Computed values

AB-type thermal ALD of Rh on Rh(111) (A = Rh(CO)2(EtCp), B = NH3), doses: 10 Pa for 2 s then 100 Pa for 10 s, with 5 s purges by a mean-field microkinetic model on rev-vdW-DF2 (worse than guessing on published processes) (remark: this model missed its lab check; the model has no sink for the precursor's carbon, so any that stays limits growth; no growth of Rh, with solid C favoured; that may be false, as this functional puts deposition too far uphill; not yet steady) -> net Rh growth per cycle (200 °C) 0.0052 atoms/nm²